Calculated properties

magnesium tetraboride (MgB4) (space group Pnma, orthorhombic); r2SCAN meta-GGA; mass density 2.52 g cm⁻³; cohesive energy (E_coh) 5.47 eV atom⁻¹ [measured: density = 2.495 g/cm³ (pycnometry)]
OsInGa2 (space group Pc, monoclinic); r2SCAN meta-GGA; formation energy from the elements -0.19 eV atom⁻¹
cesium lead chloride (CsPbCl3) (space group P6_3mc, hexagonal); HSE06 hybrid DFT; calculated band gap 4.07 eV
SrMgTiO4 (space group Aem2, orthorhombic); the learned potential PET-MAD, at its own relaxed structure and not DFT's; volume after relaxation with a machine learning potential 12.11 Å³/atom; MLIP formation energy (MLIP-relaxed structures) -3.260 eV atom⁻¹; MLIP energy above competing phases (MLIP-relaxed structures) 76 meV atom⁻¹